- In7Sn2Bi3 (No. 10): r2SCAN+rVV10 In 5s contribution to N(EF) in states per eV per In atom 0.12, In 5p contribution to N(EF) in states per eV per In atom 0.27, Sn 5s contribution to N(EF) in states per eV per Sn atom 0.060, Sn 5p contribution to N(EF) in states per eV per Sn atom 0.48, Bi 6s contribution to N(EF) in states per eV per Bi atom 0.037, Bi 6p contribution to N(EF) in states per eV per Bi atom 0.44
- ZrTaCo2 (No. 11): r²SCAN total DOS at the Fermi energy calculated with SOC 0.69 per eV per atom, spin-orbit-corrected cohesive energy E_coh 5.77 eV atom⁻¹